Calculated properties

When Ca_In in ZnInGaO4 (space group R3m) is calculated with r²SCAN, the Bader charge of the Ca atom in charge state +1 is 1.59 e.